DFT results

- D023 MgAg3 (I4/mmm): DFT (r2SCAN) ρλ product along the least favorable axis 16.0 ×10⁻¹⁶ Ω m²
- CaY3Mg6 (P21/m): DFT (r2SCAN) ρλ product along the least favorable axis 37.9 ×10⁻¹⁶ Ω m², spin polarization of the current -2 %